With PBEsol ΔSCF on r2SCAN geometries, we obtain for S on Si's site next to interstitial N in diamond cubic Si (Fd-3m) (charge +1, atom: N with 3 Si at 1.71 to 1.76 Å, part of the defect) (remark: such values missed their lab check; one k-point can split like atoms by about 0.3 eV) a core-level N 1s binding-energy shift (relative to N on Si's site at charge -1) of -0.14 eV.